Task: estimate the rev-vdW-DF2 result for NO on (CH3)3CN/Mo(110) at a precoverage of 2.9 (CH3)3CN/nm² (in-plane cell area 1.75 nm²).
Answer: minimum adsorbate–surface N–Mo distance 1.99 Å, minimum adsorbate–surface O–Mo distance 2.08 Å and N–O bond distance in the adsorbate 1.47 Å

Q: What does HSE06 ΔSCF give for a C atom (bonded to 3 Si at 1.87 to 2.00 Å and 1 P at 1.90 Å; bonded to the added P; 1.3 Å into the 4H-SiC from the interface at the Si face (0001) of 4H-SiC) at a Si dangling bond (backed by three C) with P in place of the Si (charge 0; 0.5 Å into the 4H-SiC from the interface at the Si face (0001) of 4H-SiC) in a stack of 4H-SiC/SiO2 heterostructure formed on the polar faces (model no. 3) (remark: atoms' shifts narrowly missed their lab check; one small model of the interface)?
A: The C 1s binding energy shift with respect to the average in the interior of defect-free 4H-SiC is 0.51 eV.

Task: estimate the TASK result for oxygen interstitial near the heterointerface of an amorphous La2O3 film on amorphous SiO2 (2.0 Å into the amorphous SiO2 from interface 1, bonded to 1 La + 1 O + 1 Si at charge 0, bonded to 2 Si at charge -2) (remark: one site in one model; one charge is only metastable; includes a wider rearrangement of the stack; not converged with the cell's size; the same calculation in HSE06 missed its lab check).
Answer: ε(0/-2) − E_VBM, a-La2O3 -0.02 eV

Task: estimate the RPBE//rev-vdW-DF2 result for CH3CH2OH adsorbed on Ru(0001) precovered with 5.9 CH3 per nm² (1.02 nm² cell) (remark: the same calculation in rev-vdW-DF2 missed its lab check on clean surfaces; it binds differently on the clean surface).
Answer: shift in adsorption energy vs. the clean surface (positive if weaker) 0.32 eV

Task: estimate the r2SCAN result for an O atom (bonded to 1 In and 3 Zn; 3.09 Å from the defect) at two interstitial H from a split H2 (charge 0; as one H on metal and a hydroxyl; the metals nearest to either H are Zn at 1.7 Å, Zn at 1.7 Å, Zn at 2.3 Å, Zn at 2.4 Å and Zn at 2.6 Å) in amorphous In-Zn mixed oxide with a molar In-to-Zn ratio of 1:5 (remark: such values missed their lab check; a learned potential made the glass).
Answer: electric quadrupole coupling constant C_Q of the O-17 nucleus 4.48 MHz and electric field gradient asymmetry parameter 0.59

Q: What does DD-r2SCAN + one-dimensional multiphonon theory with HSE06 coupling give for a substitutional beryllium impurity at the silicon site next to a substitutional magnesium impurity at the silicon site in 4H-silicon carbide in P63mc, no. 186 (h-site Si next to h-site Si, N↑ − N↓ equivalent to 2 μB with defect charge 0 and 1 μB with defect charge -1, not the ground-state form but a metastable one at charge -1) (remark: the spin is unsure; the carrier changes its orbital on the way; such values missed their lab check badly, and real capture can be far faster)?
A: The hole capture cross section by direct multiphonon emission at 300 K for the defect in charge state -1 is 3.3e-15 cm².

Q: What does HSE06 give for Se on O's site in monoclinic HfO2 in P21/c (charge +3, spin 1/2, on the O site with 3 Hf at a mean 2.08 Å, about C1 symmetry, nucleus: O with 3 Hf at 2.07 to 2.16 Å, 2.53 Å from the atom with the most spin) (remark: this charge is never the stable one)?
A: The PAW-sphere p spin population of the atom is 0.093 electrons.

Q: What does PBEsol give for a nitrogen-on-boron antisite in h-boron nitride (defect charge +2, point group D3h, measured lattice constants)?
A: The ⟨d(N–N)⟩ over 3 N neighbors of the defect N is 1.347 Å.

Task: estimate the r2SCAN result for nitrogen at a substitutional site in diamond (carbon) (spin state with total moment 1 μB for defect charge 0 and 0 μB for defect charge -1) (remark: such energies were too low in their lab check).
Answer: vertical emission energy for radiative capture of an electron by the defect in charge state 0 0.05 eV, E_abs for electron photoemission to the conduction band from q = -1 (vertical) 0.58 eV, vertical emission energy for radiative hole capture at charge state -1 3.78 eV and vertical photoionization energy for hole emission from charge state 0 4.31 eV

Task: estimate the PBE0-D3(BJ)/SMD//B3LYP-D4 result for the transformation of CH3C(O)OOH plus Ge(GeH3)2(OGeH3)2 into CH3COOH plus Ge(GeH3)(OGeH3)3 under aqueous conditions (purely implicit solvation in pure water, undissociated molecules at 1 M) (remark: checked against only a few measurements).
Answer: reaction free energy at 25 °C -361.9 kJ mol⁻¹

Q: What does r2SCAN+rVV10//rev-vdW-DF2 give for NO on Ti5Si3(0001) with mixed Si/Ti termination (in-plane cell area 1.44 nm²) (remark: not checked against measurements; the surface itself rearranges; at best metastable in rev-vdW-DF2; run without spin, with rev-vdW-DF2's change with spin added; the program warned about an electronic state)?
A: The average chemisorption or physisorption energy per adsorbate at 8.3 per nm², negative if bound is -2.86 eV.

Task: estimate the HISS result for H_i in the interfacial region of GeO2 on Ge(110) (4.8 Å into the amorphous GeO2 from interface 2, bonded to 1 O at charge +1, bonded to 1 O at charge -1, Fermi level at the VBM of Ge, against H2 molecules) (remark: one site in one model; the H stays a proton, with its electrons on the stack's own atoms; not checked against measurements).
Answer: E_f (q = 0) 1.35 eV

Q: What does r2SCAN with a full core hole give for an O atom (neighbours Ga at 1.92 Å (which has 5 O), In at 2.17 Å (6 O), In at 2.20 Å (5 O), In at 2.32 Å (5 O)) in amorphous In-Ga-Zn oxide (In:Ga:Zn = 3:2:1) (defect-free, quenched sample 1, 1 eV broadening, energy scale calibrated to ZnO's measured peak) (remark: not checked against measurements; a learned potential made the glass)?
A: The cross section at the 1st of 2 maxima in the O K-edge NEXAFS spectrum is 1.33 Mb and the O K-edge absorption cross section at the 2nd of 2 peaks is 0.76 Mb.

Task: estimate the G0W0@ωB97X-D3(BJ)//ωB97X-D3(BJ) result for gaseous GaH3(CO) (name: carbonyltrihydridogallium) (remark: not checked against measurements).
Answer: electron binding energy of occupied level 2, numbered downward from the highest with degenerate levels taken together 13.8 eV, electron binding energy of occupied level 3, numbered downward from the highest with degenerate levels taken together 17.2 eV, electron binding energy of occupied level 4, numbered downward from the highest with degenerate levels taken together 18.0 eV, electron binding energy of occupied level 5, numbered downward from the highest with degenerate levels taken together 20.8 eV, electron binding energy of occupied level 6, numbered downward from the highest with degenerate levels taken together 25.8 eV and electron binding energy of occupied level 7, numbered downward from the highest with degenerate levels taken together 37.1 eV

Task: estimate the LAK with a full core hole on r2SCAN geometries result for an O atom (neighbours Ga at 1.92 Å (which has 5 O), Ga at 1.94 Å (5 O), Zn at 2.03 Å (4 O), In at 2.43 Å (6 O)) in a-In–Ga–Zn–O with cation ratio In:Ga:Zn = 2:3:1 (non-defective cell, melt-quench realization 1, spectrum broadened by 1 eV, photon energies calibrated using the experimental ZnO peak) (remark: such values missed their lab check; a learned potential made the glass).
Answer: onset energy of the oxygen K-edge NEXAFS spectrum at the 0.25 Mb level 532.30 eV, center of mass of the O K-edge XAS spectrum between 528 and 548 eV 538.76 eV, energy of the 1st of 4 peaks in the oxygen K-edge X-ray absorption spectrum 534.2 eV, O K-edge absorption peak energy (2nd of 4 peaks) 538.4 eV, O K-edge XANES peak position (peak 3 of 4) 541.4 eV and position of the 4th of 4 absorption peaks at the O K edge 544.6 eV

Q: What does HSE06 on r2SCAN geometries give for an In atom (neighbours O at 1.99, 2.05, 2.06 and 2.07 Å; nearest metal Zn at 3.15 Å; 2.17 Å from the defect) at an O vacancy (charge +2; the missing O was bonded to 4 In; nearest metals In at 2.0 Å, In at 2.2 Å, In at 2.3 Å, In at 2.3 Å and Ga at 3.4 Å) in a-In–Ga–Zn–O with cation ratio In:Ga:Zn = 10:1:1 (remark: such values missed their lab check, which had only other elements; a learned potential made the glass)?
A: The ¹¹⁵In NQCC (C_Q) is -303 MHz and the electric field gradient asymmetry parameter is 0.65.

Task: estimate the RPBE//r2SCAN+rVV10 result for the reaction Sb(CH3)3(g) → Sb(CH3)2* + CH3* (dissociative adsorption) at the two atoms of one dimer (bare As and bare As) on clean (001) surface of GaAs in the β2(2×4) structure (topmost dimer, cell area 2.55 nm²) (remark: r2SCAN+rVV10 missed its lab check on barriers; a higher saddle may lie on the way).
Answer: saddle-point energy relative to the separated reactants 2.65 eV and reverse barrier 1.00 eV

Q: What does harmonic transition-state theory on rev-vdW-DF2 give for the reaction Al(acac)(CH3)* → Al(acac)* + CH3* on Al-terminated Ni2Al3(10-11) (acac: acetylacetonate) (remark: this method missed its lab check on barriers; only an estimate, as no saddle converged)?
A: The log10 k_fwd (s⁻¹) at 200 °C is 2.8, the log10 k_fwd (s⁻¹) at 300 °C is 4.5, the log10 k_fwd (s⁻¹) at 400 °C is 5.7 and the log10(k_rev/s⁻¹) at 300 °C, per site at unit coverages is 7.2.

Task: estimate the r2SCAN with HSE06 band edges result for a substitutional iridium impurity at the indium site in ordered In0.25Al0.75As in P-43m, no. 215 (ordered alloy, under the most favorable growth conditions for the defect, Δμ_Ir = -1.11 eV and Δμ_In = -0.49 eV relative to the elemental phases) (remark: not checked against measurements).
Answer: formation energy at the VBM for charge state +2 2.05 eV, formation energy at the VBM for charge state +1 2.35 eV, formation energy at the VBM for charge state 0 3.22 eV, formation energy at the VBM for charge state -1 4.43 eV, formation energy at the VBM for charge state -2 6.60 eV and formation energy at the VBM for charge state -3 8.74 eV

Task: estimate the r2SCAN result for interstitial O next to a vacancy of Si in HfSi2 in Cmcm (vacancy on the 4c Si site whose nearest neighbor is Si at 2.58 Å).
Answer: Ω_rel (supercell size: 216 sites) 5.8 Å3, nearest defect atom–Si distance 1.69 Å, d(O–vac) 1.65 Å and Bader charge on the O point-defect atom -1.57 e

Q: What does r2SCAN give for an O atom (bonded to 1 Ga and 3 Zn; 2.75 Å from the defect) at an O vacancy (charge +2; the missing O was bonded to 4 Zn; nearest metals Zn at 2.4 Å, Zn at 2.5 Å, Zn at 2.7 Å, Zn at 2.8 Å and Zn at 3.2 Å) in amorphous Ga-Zn oxide (Ga:Zn = 1:2) (remark: not checked against measurements; a learned potential made the glass; without the cell's charged background, about 0.2 eV higher per unit of positive charge; with the core hole its sign may differ)?
A: The O 1s BE shift (initial state only) vs. mean O BE of the defect-free film is 0.77 eV and the initial-state O 1s core-level binding energy shift relative to the same atom in the defect-free structure is 0.33 eV.

Task: estimate the r2SCAN+rVV10 result for antipolar orthorhombic (Pbca) HfO2 with Sc on 6.25% of the cation sites and compensating vacancies on 1.56% of the O sites (clamped to the polar phase's (001) plane at +2% biaxial strain, in its own lowest orientation, one quasi-random Hf30Sc2O63 cell) (remark: not checked against measurements).
Answer: ΔE relative to the polar Pca2_1 film -26.7 meV per formula unit

Q: What does HSE06-D3(BJ)//r2SCAN+rVV10 give for the reaction Ga(C2H5)3(g) → Ga(C2H5)2* + C2H5* (dissociative adsorption) at two bonded surface atoms (bare Ge and bare Ge) on otherwise H-covered Ge(110) (1.36 nm² cell) (remark: not checked against measurements)?
A: The adsorption energy prior to reaction, negative for binding is -0.94 eV and the E(product) − E(separated reactants) is -2.36 eV.

Q: What does r2SCAN-D4/SMD//B3LYP-D4 give for the OH⁻/N(CH3)4⁺ etching of the Ge-H bond of the Ge(SiH3)3-H cluster (model for SiGe) in water (reactants plus 3 explicit H2O, preformed etchant complex conc. 1 M, direct non-adduct route) (remark: this method missed its lab check; no saddle was found, so a constrained structure stands in for it)?
A: The ΔG(TS1) vs. separated reactants (Ge-O forms, Ge-H breaks, 25 °C) is 120.5 kJ mol⁻¹.